Ho2(C2O4)(HPO3)2·4H2O [#2] by r2SCAN → ⟨V_Bader⟩(Ho) 12.6 Å³, ⟨V_Bader⟩(H) 3.4 Å³, ⟨V_Bader⟩(C) 4.6 Å³, ⟨V_Bader⟩(P) 3.7 Å³, ⟨V_Bader⟩(O) 16.1 Å³